DFT results

Task: estimate the harmonic transition-state theory on RPBE//rev-vdW-DF2 result for the reaction Ir(hfac)(CO)2* → Ir(hfac)(CO)* + CO* on Ir(111) (hfac: hexafluoroacetylacetonate).
Answer: decadic logarithm of the forward rate coefficient in s⁻¹ at 200 °C 10.7, decadic logarithm of the forward rate coefficient in s⁻¹ at 300 °C 11.1, decadic logarithm of the forward rate coefficient in s⁻¹ at 400 °C 11.4, log10 of the reverse rate constant in s⁻¹ at 300 °C, per site at unit coverages 7.1 and log10 γ at 300 °C, γ = reaction probability per gas-surface collision -7.9